r²SCAN run on amorphous In-Ga-Zn oxide (In:Ga:Zn = 2:2:1), O atom (bonded to 1 In and 2 Ga; 2.70 Å from the defect) at interstitial H (charge -1; as H on metal; nearest metals In at 1.8 Å, Ga at 2.7 Å, In at 2.9 Å, Ga at 3.3 Å and Ga at 3.7 Å) (remark: such values missed their lab check; a learned potential made the glass; usually not the lowest form at this charge; includes a lasting rearrangement of the glass) finished: quadrupole coupling C_Q of ¹⁷O = 6.03 MHz, field-gradient asymmetry η = 0.14
r²SCAN-D4//ωB97X-D3(BJ) run on gas-phase negative ion formation via e⁻ + ZrOF → ZrF⁻ + O (remark: not checked against measurements) finished: thermochemical threshold energy at 0 K = 7.02 eV
HSE06 run on interstitial C inside the layer in free-standing monolayer 1T-SnS2 (remark: the same atoms are lower as another defect; such sites, shapes and spins missed their lab check) finished: net spin moment (charge 0) = 0.0 μB, distance from the C atom to its nearest neighbour, S (charge 0) = 1.75 Å, Bader charge of the C atom (charge 0) = -0.79 e, net spin moment (charge -1) = 1 μB, distance from the C atom to its nearest neighbour, S (charge -1) = 1.75 Å, Bader charge of the C atom (charge -1) = -0.79 e
r²SCAN+rVV10 on rev-vdW-DF2 geometries run on one molybdenum atom on free-standing monolayer 1H-TaS2 with oxygen in place of one sulfur of the upper face (remark: not checked against measurements; noisy, as this method makes the sheet falsely magnetic) finished: barrier to pass through the sheet from its deepest site = 3.05 eV
PBE0-D3(BJ)//ωB97X-D3(BJ) run on gaseous TiI⁻, triplet, anion of: titanium monoiodide (remark: the singlet is spin-contaminated, so the true gap is probably about twice this) finished: electronic energy of the singlet relative to the triplet = 0.50 eV
HISS run on O_i near the a-HfO2/a-InGaZn4O7 interface, 3.3 Å into the amorphous InGaZn4O7 from interface 1, bonded to 1 O + 2 Zn at charge 0, bonded to 1 Hf + 3 Zn at charge -2 (remark: one site in one model; includes a wider rearrangement of the stack; the defect moves or rebonds away from this site; not converged with the cell's size; its depth differs with its charge; the same calculation in HSE06 missed its lab check) finished: transition level above valence band of amorphous InGaZn4O7 (0/-2) = 1.98 eV
HSE06 ΔSCF on r²SCAN+rVV10 geometries run on dried amorphous SiO2, with strained, exposed Si and 1.4 free OH per nm², Cl atom (bonded to Mo, and to Si of the surface) of intact adsorbed MoOCl4, coverage 0.69 per nm² (remark: its lab check passed, but had no case like this; one small patch, and a learned potential made the glass; the surface is metastable, as it has a lower form; at best metastable, as a reacted form is lower) finished: core-level Cl 2p3/2 binding energy (from the vacuum level of the adsorbate-free surface, calibrated to one measured line) = 206.34 eV
ωB97M-V/SMD//B3LYP-D4 with no outer waters run on [Fe(NH3)2(OH)(H2O)2]+ in water, trigonal bipyramidal, quintet finished: HOMO energy = -8.336 eV, LUMO energy (may be a diffuse state) = 0.585 eV, continuum solvation energy = -314.6 kJ/mol, dipole moment (about the center of mass) = 6.72 D
r²SCAN+rVV10 run on wurtzite Al0.67Sc0.33N with B on 16.7% of the cation sites, (0001) film at 0% biaxial strain, one quasi-random Al24Sc16B8N48 cell (remark: this method missed its lab check) finished: optical permittivity perpendicular to c = 5.30, optical permittivity along c = 5.40
r²SCAN run on Al (aluminum) (No. 225), Ti_Al–F_Al pair (with F off-center), supercell of 108 sites, pair distance 4.97 Å, ideal sites 3.99 Å apart, no shared host neighbours, F with 3 neighbouring Al finished: change in the relaxation volume on pairing = 0.2 Å³, largest displacement of a host atom = 0.18 Å, Bader charge of Ti = 0.91 e, shortest Ti-Al distance = 2.78 Å, displacement of Ti off the lattice site = 0.04 Å, Bader charge of F = -1.05 e
r²SCAN run on wurtzite AlN (P63mc), B migration by the vacancy mechanism, path: the lowest for long-range travel within one plane, on Al's site, paired with a vacancy of Al, charge -3 (remark: not checked against measurements) finished: migration barrier = 1.98 eV
ωB97X-D3(BJ) run on ligand-exchange intermediate for TiBr4(g) + Al(CH3)3(g) → Ti(CH3)Br3(g) + Al(CH3)2Br(g), 2S+1 = 1, both reactant-side and product-side bonds present finished: entropy at 298 K and 1 bar relative to the separated reactants = -186.5 J/(mol K), Ti-Al distance (additional bond between the two reactants) = 2.64 Å, Ti-Al Mayer bond order (additional bond between the two reactants) = 0.25, Ti-C distance (additional bond between the two reactants) = 2.46 Å, Ti-C Mayer bond order (additional bond between the two reactants) = 0.49, total Hirshfeld charge on the first reactant's atoms = -0.12 e
r²SCAN run on a-InGaZnO (In:Ga:Zn = 1:3:6), 13 O atoms (those within 4 Å of the defect) at an O vacancy holding one H (charge -1; as H on metal; the missing O was bonded to 2 Ga and 1 Zn; nearest metals Ga at 1.8 Å, Zn at 2.0 Å, Ga at 2.4 Å, Zn at 2.5 Å and Zn at 3.1 Å) (remark: not checked against measurements; a learned potential made the glass; it may ionize in a larger cell; metals trap two of the electrons, and in HSE06 such forms are almost never as stable as charge +1; without the cell's charged background, about 0.2 eV higher per unit of positive charge) finished: mean initial-state O 1s binding-energy shift (relative to the same atoms without the defect) = -0.07 eV
LDA run on Mg- and Nb-codoped o-ZrO2 (Pca2₁), Mg at 3.12% and Nb at 6.25% of the cation sublattice, fully relaxed, single Zr29Nb2MgO64 SQS (remark: not checked against measurements) finished: Hill bulk modulus = 217 GPa, Hill shear modulus = 107 GPa
RPBE//rev-vdW-DF2 run on reaction IrH(PF3)4(g) + 6 H2(g) + 11/3 NH3(g) → Ir(s) + 11/6 N2(g) + 4 PH3(g) + 12 HF(g) (remark: this method missed its lab check, putting depositions too far uphill) finished: electronic reaction energy = 8.73 eV, reaction free energy with each gas at 1 bar (200 °C) = 2.74 eV, reaction free energy with each gas at 1 bar (300 °C) = 1.57 eV, reaction free energy with each gas at 1 bar (400 °C) = 0.41 eV
scalar-relativistic PBE0 run on an isolated pair of neutral H and Ca atoms, lowest electronic state found, relative to the separate atoms (remark: not checked against measurements) finished: interaction energy (0.6 Å apart) = 42.40 eV, interaction energy (0.7 Å apart) = 26.55 eV, interaction energy (0.8 Å apart) = 17.31 eV, interaction energy (0.9 Å apart) = 11.45 eV, interaction energy (1 Å apart) = 7.520 eV, interaction energy (1.1 Å apart) = 4.722 eV
PBEsol run on NaCl-type Al0.83Sc0.17N with Gd substituting 16.7% of the cations, fully relaxed, single Al32Sc8Gd8N48 SQS (remark: the same calculation in r2SCAN+rVV10 missed its lab check) finished: energy relative to the wurtzite phase = 173.3 meV per formula unit
DD-PBE0 on HSE06 geometries run on HfSiO4 (I41/amd), B on Si's site, charge 0, spin 1/2, about Cs symmetry, nucleus: Hf with 8 O at 2.12 to 2.31 Å, 4.42 Å from the atom with the most spin finished: net spin on the atom (in its Voronoi cell) = -0.001 electrons
r²SCAN+rVV10 run on organosilicate glass (SiCOH) with CH2 as a quarter of its bridges (modelled as Si32C16O48H32), reaction Si-O + NH3 → Si-NH2 + H-O of one molecule with one Si-O bond, at one 1.62 Å bond picked for a low product, with the attacked Si bonded to 4 O, and the leaving O to 2 Si at an angle of 131° to the bond (remark: this method missed its lab check on reaction energies; the glass is a bond-switching model) finished: free energy of reaction (each gas at 1 bar, 25 °C) = 0.64 eV, free energy of reaction (each gas at 1 bar, 400 °C) = 1.21 eV, free energy of reaction (each gas at 1 bar, 900 °C) = 1.90 eV
one-shot HSE06 on r²SCAN+rVV10 orbitals and geometries run on isolated slab with 8 metal-atom layers built from bulk P21/c Hf0.5Zr0.5O2 in the (010) orientation, layered order with Hf and Zr each on every other plane, no surface passivation (remark: not checked against measurements; the k-mesh can miss a band edge) finished: electron affinity (from the bulk band edge, face with the higher vacuum level) = 3.45 eV, electron affinity (from the bulk band edge, face with the lower vacuum level) = 3.42 eV
r²SCAN run on Cu (copper) (No. 225), interstitial-substitutional C-P pair (P on the Cu site), separated by 4.04 Å, 1 host atom adjacent to both, 6 Cu around C, 108-site supercell finished: displacement of P off the lattice site = 0.05 Å
transition-state theory on rev-vdW-DF2//r²SCAN+rVV10 run on bare Mo(110), butyltrihydroxysilane adsorbed, 1.12 nm² cell (remark: this method missed its lab check on desorption) finished: Arrhenius activation energy of molecular desorption (250 °C) = 1.69 eV, log10 of the rate constant of molecular desorption in s⁻¹ (150 °C) = 0.4, log10 of the rate constant of molecular desorption in s⁻¹ (250 °C) = 4.3, log10 of the rate constant of molecular desorption in s⁻¹ (350 °C) = 6.9, log10 of the rate constant of molecular desorption in s⁻¹ (450 °C) = 8.8
r²SCAN on r²SCAN+rVV10 geometries run on pristine RuAl(110), C atom (bonded to 3 H and C) of intact adsorbed EtSH, at a coverage of 1.00/nm² (remark: at best metastable, as a reacted form is lower; the hole is probably overscreened in this small cell) finished: Bader charge of C (with the core hole, counting its charge) = -1.09 e, adsorbate's gain of Bader electrons with the core hole (which overstates the charge transfer) = 0.51
ωB97M-V/C-PCM//B3LYP-D4 run on aqueous cleavage of the Si-Si bond of SiH3-SiH3 (a cluster model of silicon) by HF2⁻ with NH4⁺, 3 additional explicit water molecules, 1 M preassociated etchant, associative pathway (remark: this method missed its lab check; the change with temperature is unreliable) finished: log10 of the Eyring rate per bond in s⁻¹ (80 °C, 1 mol/L of preassociated etchant) = -4.2
r²SCAN+rVV10 run on SiMe3(NMe2) adsorbed on bare monoclinic WO3(001), 0.92 intact molecules per nm² finished: net Bader charge on the adsorbate = 0.15 e, vacuum level shift on adsorption = -0.80 eV
LDA run on tetragonal P42/nmc HfO2 with Al and V substituting 6.25% and 6.25% of the cations, respectively, fully relaxed, single Hf28Al2V2O64 SQS (remark: not checked against measurements; the tetragonal cell is distorted, and is tetragonal only on average) finished: mean optical permittivity = 5.21
scalar-relativistic CCSD(T) run on pair of neutral Ar and Cd atoms in vacuum, most stable electronic state found, E = 0 for the dissociated atoms (remark: not checked against measurements) finished: interaction energy (2.4 Å apart) = 1.165 eV, interaction energy (2.6 Å apart) = 0.653 eV, interaction energy (2.8 Å apart) = 0.361 eV, interaction energy (3 Å apart) = 0.192 eV, interaction energy (3.25 Å apart) = 0.078 eV, interaction energy (3.5 Å apart) = 0.023 eV
rev-vdW-DF2//r²SCAN+rVV10 run on aniline adsorbed on a free sheet of graphene, 0.77 intact molecules per nm² finished: adsorption energy (negative if bound) = -0.52 eV
PBEsol ΔSCF on HSE06 geometries run on atomistic model 2 of the all-amorphous SiO2-on-InGaZnO4 stack, O atom (bonded to 2 Si at 1.63 to 1.64 Å with an angle of 116°; 2.7 Å into the amorphous SiO2 from the interface) in a stack (remark: atoms' shifts narrowly missed their lab check; one small model of the interface; includes this model's interface dipole) finished: core-level O 1s binding-energy shift (relative to the mean line inside the amorphous InGaZnO4) = 1.47 eV, initial-state part of the O 1s shift (relative to the mean line inside the amorphous InGaZnO4) = -0.12 eV, final-state (screening) part of the O 1s shift (relative to the mean line inside the amorphous InGaZnO4) = 1.59 eV
HSE06 ΔSCF run on nitrided SiO2 on Si0.75Ge0.25(110) strained to Si, Si atom (bonded to 4 O at 1.59 to 1.62 Å; 6.0 Å into the amorphous SiO2 from the interface) in a stack (remark: atoms' shifts narrowly missed their lab check; one small model of the interface; the frozen core made Si's shifts 12% too large in test molecules; includes this model's interface dipole) finished: core-level Si 2p binding-energy shift (relative to the mean line inside the Si0.75Ge0.25) = 3.85 eV
transition-state theory on r²SCAN+rVV10 run on bare TiN(100), reaction Et2S → C4H9S* + H* (by C-H scission, on the surface's metal atoms; Et2S = diethyl sulfide), 1.16 nm² cell, gas at 10 Pa (remark: this method missed its lab check on sticking probabilities; assumes that the H is carried off; with estimated vibrations) finished: log10 of the net rate per site in s⁻¹, ignoring competing reactions (150 °C) = -4.7, log10 of the net rate per site in s⁻¹, ignoring competing reactions (250 °C) = -3.4, log10 of the net rate per site in s⁻¹, ignoring competing reactions (350 °C) = -2.6, log10 of the net rate per site in s⁻¹, ignoring competing reactions (450 °C) = -1.9
RPBE//r²SCAN+rVV10 run on pristine GaAs(110) surface, reaction HfCl4 → HfCl3* + Cl* (dissociative adsorption), surface supercell of 1.35 nm² (remark: not checked against measurements) finished: adsorption energy before reaction (negative if bound) = 0.20 eV, reaction energy (from the separated reactants to the product) = 0.63 eV